Simulation summary

| crystal | case | theory | remark | isotropic hyperfine coupling constant of ¹⁷⁷Hf [MHz] | dipolar ¹⁷⁷Hf hyperfine coupling constant T (A∥ = a_iso + 2T) [MHz] |
|---|---|---|---|---|---|
| monoclinic HfO2 | substitutional beryllium impurity at the hafnium site, charge -1, spin 1/2, about C1 symmetry, nucleus: Hf with 7 O at 2.03 to 2.24 Å, 2.24 Å from the atom with the most spin | DD-PBE0 on HSE06 geometries | this charge is never the stable one; the isotropic part lacks core polarization | -10.3 | -0.68 |